Calculated properties

Within MACE-MPA-0 (machine-learned potential), Ti2NbAl5 (Pmm2) is found to have a lowest ω_opt(Γ) (< 0 if imaginary) of 148.1 cm-1.

ZrN (P-62m) was studied in HSE06, where its lowest ω_opt(Γ) (< 0 if imaginary) equals 135.1 cm-1.

Within PBEsol, tetragonal Be1 Te1 (P4₂/mnm, #136) is found to have a lowest ω_opt(Γ) (< 0 if imaginary) of 21.47 cm-1, a lattice thermal conductivity (κ_xx + κ_yy + κ_zz)/3 at room temperature of 26.10 W m⁻¹ K⁻¹, a κ_lat ⊥ c at room temperature of 20.46 W m⁻¹ K⁻¹, a κ_ph ∥ c at room temperature of 37.37 W m⁻¹ K⁻¹ and a lattice thermal conductivity (κ_xx + κ_yy + κ_zz)/3 at room temperature with one isotope per element of 31.24 W m⁻¹ K⁻¹.

Within r²SCAN, rhombohedral As1 Ga2 In3 Sb4 (R3m, #160) ([0001] axis strained by -2.25%, remaining dimensions unchanged) is found to have a lowest ω_opt(Γ) (< 0 if imaginary) of 26.78 cm-1.